Q: What does r²SCAN+rVV10 give for Rb2Er2TeS6 (space group C2/m)?
A: The effective mass of electrons is 2.70 mₑ.

Task: estimate the r²SCAN+rVV10 result for AuIn5Se8 (space group P-42m).
Answer: mean atoms-in-molecules (AIM) charge on Au -0.02 e, mean atoms-in-molecules (AIM) charge on In 1.11 e and mean atoms-in-molecules (AIM) charge on Se -0.69 e

Q: What does r²SCAN+rVV10 give for C6H14Cl2FeNO5 (space group P-1)?
A: The N-site Vzz is -3.09 ×10²¹ V/m², the asymmetry parameter η of the N EFG tensor is 0.09, the magnitude of the N quadrupole coupling constant is 1.53 MHz, the highest N NQR frequency is 1.18 MHz, the Fe-site Vzz is 1.57 ×10²¹ V/m² and the asymmetry parameter η of the Fe EFG tensor is 0.56.

Q: What does r²SCAN+rVV10 give for SrMgBiI (space group R-3m)?
A: The effective mass of electrons is 0.37 mₑ.

Task: estimate the r²SCAN+rVV10 shifted to the HSE06 gap result for AlSCl (space group C2/m).
Answer: threshold energy for direct absorption of 1 per micrometer 5.42 eV, calculated absorption onset relative to the band gap 0.53 eV, threshold energy for direct absorption of 10 per micrometer 6.19 eV, direct optical absorption coefficient α at λ = 589 nm 0.00 per μm and photovoltaic efficiency limit of a 0.5 μm film from direct optical transitions 0.0 %

Q: What does DFT-r2SCAN give for ZrTaSi2As2 (space group P4mm)?
A: The ΔHf is -0.7 eV atom⁻¹.

Task: estimate the DFT-r2SCAN result for HfZr4N (space group C2/c).
Answer: mean ε2 over 800–2500 nm (interband only, no Drude term) 39

Task: estimate the r²SCAN+U result for NiFeNbO4F2 (space group Pm).
Answer: convex hull distance ΔE_hull 33 meV atom⁻¹ and calculated density 5.09 g/cm^3

Task: estimate the r²SCAN+rVV10 result for Ba2IrPdN (space group P4/mmm).
Answer: ΔHf -0.6 eV atom⁻¹

Q: What does r²SCAN+rVV10 shifted to the HSE06 gap give for AgHg2RhF8 (space group P2/m)?
A: The static refractive index n(0) is 1.86, the optical dielectric constant is 3.45, the refractive index at 589 nm is 1.94, the long-wavelength Δn is 0.115, the optical birefringence at 589 nm is 0.153 and the threshold energy for direct absorption of 1 per micrometer is 2.40 eV.

Task: estimate the DFT-r2SCAN result for CdZnO2 (space group Pc).
Answer: Cd-site Vzz 7.25 ×10²¹ V/m², asymmetry parameter η of the Cd EFG tensor 0.97, Zn-site Vzz 5.33 ×10²¹ V/m², asymmetry parameter η of the Zn EFG tensor 0.30, magnitude of the Zn quadrupole coupling constant 15.7 MHz and highest Zn NQR frequency 4.63 MHz

Q: What does r²SCAN+U+rVV10 give for Tl3CoBr5 (space group I4/mcm)?
A: The mean local plus induced spin moment per Co atom is 3 μ_B.